Calculated properties

## the gas-phase dissociative ionization e⁻ + GaFBr → GaF + Br⁺ + 2 e⁻
B2GP-PLYP-D3(BJ)//ωB97X-D3(BJ) results
remark: not checked against measurements
thermodynamic energy threshold E_thr at 0 K: 13.03 eV

## gas-phase dissociative electron attachment e⁻ + BMe2(NH2) → BMe(NH2)⁻ + CH3
PBE0-D3(BJ)//ωB97X-D3(BJ) results
remark: not checked against measurements
thermodynamic energy threshold E_thr at 0 K: 4.44 eV

## aqueous species B(OH)F–OSi(OH)3, initial state, bond at the dash not yet attacked
ωB97M-V/SMD//B3LYP-D4 results
Wiberg bond index (WBI) for the B-O bond to the departing group: 0.97
IAO partial charge of the central B: 1.08 e
IAO atomic charge on the departing O atom: -0.88 e
HOMO level: -11.726 eV
E_LUMO (possibly a diffuse state): 0.464 eV

## CH3N(CH3)CHC(CH2)O* → CH3N(CH2)CHC(CH2)O* + H* on Cu(111)
rev-vdW-DF2 results
remark: not checked against measurements
energy of reaction with all species adsorbed separately: 0.46 eV

## H2O2/β-Si3N4(0001) adsorption system with site densities of 6.0 per nm² for NH2 and 6.0 per nm² for NH, molecular adsorption, coverage 0.67 nm⁻²
RPBE-D3//r2SCAN+rVV10 results
remark: not checked against measurements
adsorption energy (negative if bound): -0.65 eV

## gaseous Ta(NEt2)5
PBE0-D3(BJ) results
total dipole moment: 0.42 D
highest occupied molecular orbital (HOMO) energy: -5.27 eV
computed ΔE_HOMO-LUMO: 5.03 eV
vibrational zero-point energy: 1830.6 kJ/mol
standard molar entropy S°_m(298 K): 889 J/(mol K)
strongest infrared absorption peak, harmonic wavenumber: 1043 1/cm

## gas-phase ligand exchange Pt(CH3)2(cod) + Si2H6 → PtH(CH3)(cod) + CH3SiH2SiH3, cod: 1,5-cyclooctadiene
ωB97X-D3(BJ) results
r(Pt–H) for the bond formed in the first product: 1.59 Å
Mayer bond order of the first product's new platinum–hydrogen bond: 0.92
charge on Pt in the first product from Hirshfeld population analysis: 0.27 e
Si–C internuclear separation for the new bond in the second-listed product: 1.88 Å
Si-C Mayer BO (bond formed, product 2): 1.11
reaction-site Si charge in product 2 (Hirshfeld partitioning): 0.23 e

## free pair of neutral aluminum and phosphorus atoms, lowest-energy spin-unrestricted solution found
scalar-relativistic r2SCAN results
spin-squared expectation value ⟨S²⟩ at 0.125 Å: 1.00
spin-squared expectation value ⟨S²⟩ at 0.15 Å: 2.00
spin-squared expectation value ⟨S²⟩ at 0.2 Å: 2.01
spin-squared expectation value ⟨S²⟩ at 0.25 Å: 2.01
spin-squared expectation value ⟨S²⟩ at 0.3 Å: 2.32
spin-squared expectation value ⟨S²⟩ at 0.35 Å: 6.01

## unsupported (111) nanosheet comprising 5 cationic layers of orthorhombic Pca21-HfO2, polar axis ∥ c, H2O adsorbed on both sides (2 per side per 45 Å² cell), the positive side losing 1 H⁺ per cell to the negative side
r2SCAN+rVV10 results
remark: not checked against measurements
mean QTAIM charge of the cations in cation plane 1 from the surface at the positive end of the polarization: 2.66 e
mean QTAIM charge of the cations in cation plane 2 from the surface at the positive end of the polarization: 2.67 e
mean QTAIM charge of the cations in cation plane 3 from the surface at the positive end of the polarization: 2.66 e
mean QTAIM charge of the cations in cation plane 4 from the surface at the positive end of the polarization: 2.67 e
mean QTAIM charge of the cations in cation plane 5 from the surface at the positive end of the polarization: 2.65 e

## W(CO)2⁻ + PH3⁺ ion-pair channel of gas-phase W(CO)2(PH3) under electron impact
ωB97M-V//ωB97X-D3(BJ) results
remark: not checked against measurements; spin-contaminated
thermodynamic energy threshold E_thr at 0 K: 10.14 eV

## bare Mo(110), reaction MoO2Cl2 → MoO2Cl2* (between the inhibitors) at a full inhibitor layer of butylamine (bound by BuNH2 → C4H10N* + ½ H2; 5.9 per nm²), less one molecule per cell,, 1.54 nm² cell
rev-vdW-DF2//r2SCAN+rVV10 results
remark: not checked against measurements; the inhibitors move aside, over an unknown barrier; the top may be a constrained point on the way into the layer
apparent barrier (transition state vs. separated reactants): 0.53 eV

## diamond cubic Si in Fd-3m, C on Si's site next to Zn on Si's site, charge -1, spin 1/2, about Cs symmetry
DD-PBE0 on HSE06 geometries results
total spin population on the C atoms: 0.01 electrons
total spin population on the Si atoms: 0.88 electrons
total spin population on the Zn atoms: 0.11 electrons